formula	space group	case	method	remark	result	expt.
fergusonite LuNbO4	C2/c, no. 15	-	DFT-HSE06	-	volume per atom 11.9 Å³ per atom	-
orthorhombic W4GaB4	Immm, no. 71	-	DFT-PBEsol	-	modulus of rigidity (G) 54 GPa; Young modulus 153 GPa	-
cubic Pd2B	Pa-3, no. 205	-	DFT-r2SCAN	-	E_f -0.25 eV per atom	-
hexagonal-diamond Ge (10-13) surface	-	-	DFT-r2SCAN	-	work function Φ 4.54 eV	Ge (diamond, Fd-3m): work function = 4.8 eV
Zr3SiS4	R-3m	-	DFT-r2SCAN	-	E_f -1.50 eV per atom	-
orthorhombic CoSbSe	Pmn21, no. 31	-	r2SCAN+D3	-	mass per unit volume 7.87 g/cm3; energy above the lowest-energy combination of other phases 8 meV per atom; N(EF) 0.12 per eV per atom	CoSbSe (marcasite type, Pnnm): density = 7.68 g/cm³ (298 K, X-ray density)
tetragonal NdOsSi3 (100) surface	I4mm, no. 107	-	DFT-r2SCAN	-	work function Φ 4.22 eV	-
SmBr3	Cmcm	-	r2SCAN+rVV10	-	modulus of rigidity (G) 15 GPa; Young modulus 38 GPa	-
monoclinic Cs2AgH2I2F3 (13-1) surface	C2, no. 5	-	r2SCAN+rVV10	perhaps lowered by a distortion	γ_surf 0.24 J/m²	-
triclinic Mg6PdTe35O78	P1, no. 1	-	DFT-r2SCAN	-	volume per atom 14.3 Å³ per atom	-
IrAlSi	Cmce	-	DFT-r2SCAN	-	modulus of rigidity (G) 114 GPa; Young modulus 281 GPa	-
hexagonal NbNi6Al	P63/mmc, no. 194	-	DFT-r2SCAN	-	calculated band-gap energy 0.00 eV	-
rhombohedral ordered MgTe0.25Se0.75	R-3m, no. 166	start: r²SCAN	G0W0 from r2SCAN	-	G0W0-corrected r2SCAN minimum direct band gap 2.64 eV; r2SCAN-based G0W0 direct–fundamental gap difference 0.84 eV	-
rhombohedral ordered MgHf0.5Ti0.5O3	R3, no. 146	-	DFT-r2SCAN	-	calculated band-gap energy 4.26 eV	-
YAl2	Fd-3m	elements: metals	DFT-r2SCAN	-	E_form of the lowest-energy stoichiometric antisite pair 3.64 eV	-
trigonal In3TiSe3S2	P3, no. 143	-	r2SCAN+rVV10	-	volume per atom 26.6 Å³ per atom	-
tetragonal CsSc3Ru2Sn	I4/mmm, no. 139	-	DFT-PBEsol	-	total magnetic moment per atom 0.00 Bohr magnetons per atom	-
rhombohedral InSbTe2	R-3m, no. 166	-	r2SCAN+rVV10	-	mass per unit volume 6.52 g/cm3; energy above the lowest-energy combination of other phases 89 meV per atom; E_coh 2.81 eV per atom; N(EF) 0.05 per eV per atom	-
tetragonal VAs2 (110) surface	I4/mcm, no. 140	-	DFT-r2SCAN	-	work function Φ 5.09 eV	-
tetragonal Ti5Hg4	P4/nmm, no. 129	-	DFT-r2SCAN	-	mass per unit volume 10.27 g/cm3; energy above the lowest-energy combination of other phases 69 meV per atom; E_coh 2.87 eV per atom; N(EF) 0.80 per eV per atom	-
monoclinic Mo2P	P21/m, no. 11	-	DFT-r2SCAN	-	bulk modulus B0 245 GPa	-
ScCrV2O6	R3	-	DFT-HSE06	-	total magnetic moment per atom 0.00 Bohr magnetons per atom	-
cubic Mg24Zn7RuO32	Pm-3m, no. 221	-	DFT-HSE06	-	calculated Eg^SOC 2.76 eV	-
triclinic AgHg3InTeS4	P1, no. 1	neutral vacancy on the silver sublattice	r2SCAN+rVV10	-	vacancy-induced Δμ_tot 0.00 μ_B	-
trigonal Y2Co3Si6	P-3m1, no. 164	dilute solid solution of gallium	DFT-r2SCAN	-	change in supercell volume due to one Ga atom 3.0 Å^3	-
Na2LaAcO2N2H2	P-3m1	-	DFT-r2SCAN	-	mass per unit volume 5.34 g/cm3; E_coh 4.50 eV per atom	-
orthorhombic LiSiB6	Cmce, no. 64	gap: HSE06, wavelength: 589, thickness: 500	DFT-r2SCAN	-	calculated Kane energy EP of the lowest direct interband transition 1.20 eV	-
monoclinic ZnNi12O6(OH)8F6	C2/m, no. 12	-	r2SCAN+U	the magnetic order is undecided	maximum on-site magnetic moment 1.71 μ_B; saturation magnetization 0.25 T; lowest energy among non-FM spin configurations, referenced to FM -52 meV per magnetic atom	-
Sb3O4F7	P21/m	-	the study of doping limits (r2SCAN+rVV10, against HSE06's band edges)	-	p-type doping limit relative to the valence band maximum 2.19 eV; upper limit of the Fermi level under n-type doping, measured down from the CBM -0.46 eV	-
tetragonal Li2Co2Ga3	I4/mmm, no. 139	-	r2SCAN+rVV10	-	modulus of rigidity (G) 41 GPa; Young modulus 97 GPa	-
orthorhombic Gd3GaO6 (131) surface	Cmc21, no. 36	-	DFT-r2SCAN	-	γ_surf 1.32 J/m²	-
hexagonal Y2Tc3Ir (0001) surface	P63/mmc, no. 194	-	RPBE	-	energy of nitrogen adsorption with the revised Perdew–Burke–Ernzerhof (RPBE) functional -1.09 eV; energy of oxygen adsorption with the revised Perdew–Burke–Ernzerhof (RPBE) functional -1.07 eV; RPBE adsorption energy of N relative to that of O -0.02 eV	-